Computed values

crystal, case, functional, remark, Si-O bond length (min) [angstrom], length of the longest silicon–oxygen bond [angstrom]
(101) facet of SiO2 in the α-cristobalite phase capped with 4.9 NH2 per nm², surface Si atom (bonded to 4 O; 2.4 Å below the surface's top heavy atom; one of 4 alike), r2SCAN+rVV10, "one of several forms of this termination; the surface is metastable, as it has a lower form", 1.61, 1.62